DFT results

CuAgI₂ in P4̄m2, no. 115
functional: r2SCAN
remark: doubtful: it includes the strain energy of another functional's geometry
formation energy referenced to the F4̄3m phases of CuI and AgI: 9.176 meV per atom

Cu₃AgI₄ in P4̄3m, no. 215
functional: PBE
formation energy referenced to the F4̄3m phases of CuI and AgI: 9.407 meV per atom